ZrMo (space group P4/nmm)
functional: DFT-LDA
DOS within ~0.2 eV of EF: 1.013 states/eV per atom

LaGe5 (space group No. 71), (100)-plane biaxial strain: +2.25%
functional: DFT-LDA
DOS within ~0.2 eV of EF: 0.411 states/eV per atom
E_strain: 9.065 meV atom⁻¹
⟨σ∥⟩ (tension positive): 3.102 GPa